Computed values

With PBEsol, we obtain for the (0 0 1) face of HfGeO4 (hafnium germanate) [P2/c] (film 4.9 angstroms in thickness) a mean distance to the nearest neighbour of 1.908 Å, a distance between the film's outermost nuclei of 3.370 Å and a shortest distance between two atoms of 1.864 Å. With PBE, we obtain for an Al3Ni(1 1 1) slab [Pm-3m] (film 13.3 angstroms in thickness) (remark: doubtful) a density of states within about 0.2 eV of the Fermi level of 0.382 states/eV per atom.